The reaction N2(g) → N2* (addition to dangling bonds; one N atom bonds to each site) at the two atoms of one dimer (bare Si and bare Si) on 3C-SiC(001)-2×1 with H on all other surface sites (1.52 nm² cell) was studied in r2SCAN+rVV10, where its R_N–Si (product, shorter of two bonds formed) equals 1.98 Å and its newly formed N-Si bond length in the product (longer of two) equals 2.00 Å.